We ran r²SCAN on Fe₃Mo (Pm3̄n) (remark: doubtful) and found that its enthalpy of formation is 0.16 eV/atom.

When PbHg3SSe3 (P3m1) (-3% biaxial strain in the (0001) plane) is calculated with PET-MAD-S 1.6+D3(BJ) (machine-learned potential), the average volume per atom is 29.4 Å³ per atom.